Computed values

| formula | space group | functional | Re εr at 633 nm wavelength | ε2 at 633 nm |
|---|---|---|---|---|
| Ta₄GaGeC₂ | P6̄m2 | DFT-r2SCAN | 1.1 | 18 |
| YPd2Zn2 | P21/m | DFT-r2SCAN | -7.6 | 11 |
| Sr₂MgGa₃Al₄ | P4̄m2 | DFT-r2SCAN | 6.6 | 32 |
| RhIn₃ | Pnma | DFT-r2SCAN | 2.1 | 25 |
| Pd₄Ag₃Te | I4/mmm | DFT-r2SCAN | -5.2 | 18 |
| Y₄Pd₃Au | Pmm2 | DFT-r2SCAN | -3.5 | 14 |
| CuSi | Immm | DFT-r2SCAN | -5.6 | 19 |
| Sc4Fe7Ge6 | Im-3m | DFT-r2SCAN | -0.79 | 19 |